According to r²SCAN, V_Sb[0] in hexagonal SrPtSb (space group P-6m2) (pure-element reservoirs, 24-atom supercell) has a defect formation energy of 3.18 eV.

According to rev-vdW-DF2, a neutral Ar interstitial in SnPtS4 (space group P3m1) (24-atom cell, from the pure elements) has a defect formation energy of 2.27 eV.

At the HSE06 level, a neutral O vacancy (site 2 of 3) in KTaO3 (space group Cmmm) (40-atom cell, from the pure elements) (remark: doubtful: it includes the strain energy of another functional's geometry) shows a defect formation energy of 6.50 eV.

According to SevenNet-0 (machine-learned potential), V_Au[0] (next to 3 Ag and 9 Au) in triclinic Au5Ag2 (space group P-1) (supercell size: 28 atoms, chemical potential limit: Ag-rich) has a defect formation energy of 0.38 eV.

At the GAM level, C_i[0] in tetragonal Au4Al3 (space group I4/mmm) (pure-element reservoirs, 35-atom supercell) (remark: doubtful: it includes the strain energy of another functional's geometry) shows a defect formation energy of 5.47 eV.

According to PBEsol, Ni_Ge[0] (site 2 of 3) in monoclinic SrNiGe2 (space group P2/m) (pure-element reservoirs, 32-atom supercell) has a defect formation energy of 0.98 eV.

At the r²SCAN+rVV10 level, Si_Co[0] in rhombohedral Co3Al3Si (space group R-3m) (pure-element reservoirs, 28-atom supercell) shows a defect formation energy of 2.39 eV.

According to PET-MAD-S 1.6 (machine-learned potential), H_i[0] in cubic Nb3Ru (space group Fm-3m) (pure-element reservoirs, 32-atom supercell) has a defect formation energy of -0.03 eV.